Computed values

* tetragonal calcium aluminum oxide (Ca3Al2O6) (I4/mmm, #139), chlorine at the oxygen position (Cl_{O}), 4e site (0, 0, 0.3): r2SCAN with HSE06 band edges donor level (+/0) above Ev 3.08 eV, donor level (+/0) below Ec 1.13 eV, acceptor level (0/-) above Ev 3.59 eV, acceptor level (0/-) below Ec 0.62 eV
* α-quartz SiO2 (P3221, #154), defect pair of sulfur at the oxygen position and an interstitial sodium atom (S_{O}–Na_{i}): r²SCAN acceptor level (0/-) above Ev 4.72 eV
* baghdadite (Ca3ZrSi2O9), lanthanum at the calcium position (La_{Ca}), 4e site (0.12, 0.17, 0.09): HSE06 donor level (+/0) above Ev 5.55 eV, donor level (+/0) below Ec 0.79 eV, acceptor level (0/-) above Ev 5.81 eV, acceptor level (0/-) below Ec 0.53 eV, double acceptor level (-/2-) above Ev 6.24 eV, double acceptor level (-/2-) below Ec 0.09 eV
* Cd2ZnSe2S (Cmc21), Se vacancy: DD-RSH-CAM transition level (2+/0) above Ev 1.39 eV, transition level (2+/0) below Ec 1.19 eV
* cadmium telluride (CdTe), fluorine at the tellurium position (F_{Te}): r2SCAN+rVV10 with HSE06 band edges transition level (+/-) above Ev 1.14 eV, transition level (+/-) below Ec 0.43 eV
* cubic indium aluminum antimonide (In3AlSb4) (P-43m, #215), indium interstitial (In_{i}): HSE06 (remark: further charges may be stable) donor level (+/0) above Ev 0.84 eV, donor level (+/0) below Ec 0.00 eV
* beta-Si3N4, carbon at the nitrogen position (C_{N}): PBE0 donor level (+/0) above Ev 1.50 eV, acceptor level (0/-) above Ev 2.44 eV
* cubic In2O3, interstitial fluorine atom (F_{i}): PBE0 (remark: F_i(+1) can rearrange into a lower defect; F_i can rearrange into a lower defect) donor level (+/0) above Ev 0.61 eV
* double perovskite La2ZnTiO6, interstitial hydrogen atom (H_{i}): r2SCAN with HSE06 band edges transition level (+/-) above Ev 3.75 eV, transition level (+/-) below Ec 0.93 eV
* orthorhombic barium yttrium copper telluride (BaYCuTe3) (Cmcm, #63), yttrium antisite on the barium site (Y_{Ba}): HSE06 donor level (+/0) above Ev 1.13 eV, donor level (+/0) below Ec 0.03 eV
* orthorhombic KTaP2O6(P2O7) (P212121, #19), oxygen vacancy (V_{O}), 4a (0.1, 0.4, 0.92): r2SCAN with HSE06 band edges (remark: further charges may be stable) transition level (2+/0) above Ev 2.42 eV, transition level (2+/0) below Ec 3.01 eV
* trigonal ScTiSbO6 (P-31c, #163), magnesium at the scandium position (Mg_{Sc}): DD-RSH-CAM acceptor level (0/-) above Ev 1.71 eV, acceptor level (0/-) below Ec 4.07 eV
* tetragonal indium aluminum nitride (InAlN2) (I-42d, #122), carbon at the nitrogen position (C_{N}): r2SCAN with HSE06 band edges acceptor level (0/-) above Ev 1.47 eV, acceptor level (0/-) below Ec 1.07 eV
* tetragonal mercury cadmium zinc sulfide (Hg2CdZnS4) (I-42m, #121), sulfur vacancy (V_{S}): HSE06 (remark: further charges may be stable) transition level (2+/0) above Ev 1.03 eV, transition level (2+/0) below Ec 0.34 eV
* monoclinic titanium platinum tin silicide (Ti2Pt2SnSi) (Pm, #6), carbon at the silicon position (C_{Si}), 1a (0.25, 0, 0.24): HSE06 (remark: further charges may be stable) transition level (0/2-) above Ev 0.86 eV, transition level (0/2-) below Ec 0.58 eV, triple acceptor level (2-/3-) above Ev 1.09 eV, triple acceptor level (2-/3-) below Ec 0.34 eV
* cubic magnesium zirconium oxide (Mg6ZrO8) (Fm-3m, #225), magnesium vacancy (V_{Mg}): r2SCAN with HSE06 band edges (remark: The perfect crystal gains by a distortion that a defect or a carrier set off in another calculation, so it is probably unstable at 0 K, and these numbers are for the undistorted form) double acceptor level (-/2-) above Ev 1.62 eV, double acceptor level (-/2-) below Ec 4.59 eV
* orthorhombic calcium aluminum tin oxide (Ca2Al2Sn2O9) (Pbcn, #60), tin antisite on the calcium site (Sn_{Ca}): HSE06 (remark: further charges may be stable) transition level (2+/0) above Ev 2.97 eV, transition level (2+/0) below Ec 1.87 eV
* tetragonal SrHfO3, chlorine at the oxygen position (Cl_{O}), 4a (0, 0, 0.25): HSE06 (remark: The perfect crystal gains by a distortion that a defect or a carrier set off in another calculation, so it is probably unstable at 0 K, and these numbers are for the undistorted form) donor level (+/0) above Ev 5.72 eV, donor level (+/0) below Ec 0.00 eV
* chalcopyrite-type ZnSiP2, carbon at the phosphorus position (C_{P}): HSE06 acceptor level (0/-) above Ev 0.04 eV, acceptor level (0/-) below Ec 1.94 eV
* tetragonal calcium zirconium vanadium oxide (CaZrV2O8) (I-4m2, #119), zirconium vacancy (Vac_{Zr}): r2SCAN with HSE06 band edges (remark: further charges may be stable) transition level (3-/4-) above Ev 2.22 eV, transition level (3-/4-) below Ec 1.76 eV
* zinc oxide (ZnO), defect pair of sulfur at the oxygen position and a zinc vacancy (S_{O}–V_{Zn}): PBE0 (remark: S_O–v_Zn(+4) can rearrange into a lower defect; S_O–v_Zn(+4) may not be converged; S_O–v_Zn can rearrange into a lower defect) transition level (4+/+) above Ev 1.34 eV
* monoclinic CdSnSbP (Cc, #9), nickel at the tin position (Ni_{Sn}): r2SCAN+rVV10 with HSE06 band edges acceptor level (0/-) above Ev 0.28 eV, acceptor level (0/-) below Ec 0.31 eV
* rhombohedral platinum sulfide (PtS2) (R-3m, #166), chlorine at the sulfur position (Cl_{S}): HSE06 donor level (+/0) above Ev 1.12 eV, donor level (+/0) below Ec 0.64 eV, acceptor level (0/-) above Ev 1.70 eV, acceptor level (0/-) below Ec 0.06 eV
* triclinic BaAl2(P2O7)2 (P-1, #2), barium vacancy (V_{Ba}): r2SCAN with HSE06 band edges double acceptor level (-/2-) above Ev 2.33 eV, double acceptor level (-/2-) below Ec 5.15 eV
* guanajuatite (Bi2Se3), bismuth vacancy (V_{Bi}), multiplicity 4, Wyckoff letter c, fractional position 0.01, 0.25, 0.17: r2SCAN+rVV10 with HSE06 band edges transition level (3+/+) above Ev 0.41 eV, transition level (3+/+) below Ec 1.12 eV, transition level (+/3-) above Ev 0.75 eV, transition level (+/3-) below Ec 0.78 eV
* triclinic hafnium titanium oxide (HfTiO4) (P-1, #2), oxygen vacancy (V_{O}), Wyckoff site 2i, x = 0.29, y = 0.04, z = 0.38: HSE06 (remark: further charges may be stable) double donor level (2+/+) above Ev 3.50 eV, double donor level (2+/+) below Ec 1.45 eV, donor level (+/0) above Ev 3.80 eV, donor level (+/0) below Ec 1.15 eV
* orthorhombic Ge2ON2 (Cmc21, #36), nitrogen antisite on the oxygen site (N_{O}): HSE06 acceptor level (0/-) above Ev 2.23 eV, acceptor level (0/-) below Ec 2.20 eV
* InSiO3 (P-31m), O vacancy: r2SCAN with HSE06 band edges double donor level (2+/+) above Ev 2.32 eV, double donor level (2+/+) below Ec 2.03 eV, donor level (+/0) above Ev 2.40 eV, donor level (+/0) below Ec 1.95 eV
* orthorhombic Cd4SeS3 (Pmn21, #31), sulfur vacancy (V_{S}), site 4b, x/a = 0.25, y/b = 0.33, z/c = 0.11: HSE06 (remark: further charges may be stable) transition level (2+/0) above Ev 1.23 eV, transition level (2+/0) below Ec 0.81 eV
* tetragonal magnesium cadmium selenide (MgCdSe2) (P-4m2, #115), interstitial hydrogen atom (H_{i}): r2SCAN+rVV10 with HSE06 band edges transition level (+/-) above Ev 1.71 eV, transition level (+/-) below Ec 0.79 eV
* stannite Cu2ZnGeS4 (I-42m), Sb on Ge's site: r2SCAN with HSE06 band edges donor level (+/0) above Ev 0.74 eV, donor level (+/0) below Ec 0.90 eV, acceptor level (0/-) above Ev 1.28 eV, acceptor level (0/-) below Ec 0.36 eV
* monoclinic ZrO2 (P21/c), N on O's site next to Y on Zr's site: r²SCAN (remark: N_O–Y_Zr(+6) has rearranged away from the named sites; the host may rearrange around N_O–Y_Zr(+6); N_O–Y_Zr(+6) may not be converged) transition level (6+/4+) above Ev -0.47 eV